Simulation summary

* ThK2Cl4IBr (Cm): HSE06 theoretical minimum direct band gap 5.509 eV